Computed values

| Compound | Space group | Case | Functional | Typical dNN(Si–Si) [angstrom] | Typical nearest-neighbor distance from Si to Mo [angstrom] | Typical dNN(Mo–Mo) [angstrom] |
|---|---|---|---|---|---|---|
| Mo3Si | Pm-3n | randomly placed Si atoms on Mo sites, 6.2 per 100 lattice sites, or 8% of the Mo sites | PBEsol | 2.69 | 2.66 | 2.42 |